Simulation summary

I trapped at a vacancy of Ti in TiN (space group Fm-3m) was studied in RPBE on rescaled r2SCAN geometries (remark: not checked against measurements; the small cell strains the interstitial, raising its energy), where its log10 of the vacancies per host atom needed to trap half of the I (100 °C) equals -58.6, its log10 of the vacancies per host atom needed to trap half of the I (400 °C) equals -32.6 and its log10 of the vacancies per host atom needed to trap half of the I (800 °C) equals -20.5.

The bound vacancy–iodine pair in iridium (space group Fm3̄m) was studied in RPBE on rescaled r2SCAN geometries (remark: not checked against measurements; the small cell strains the interstitial, raising its energy), where its log10 of the vacancies per host atom needed to trap half of the I (100 °C) equals -122.2, its log10 of the vacancies per host atom needed to trap half of the I (400 °C) equals -68.3 and its log10 of the vacancies per host atom needed to trap half of the I (800 °C) equals -43.3.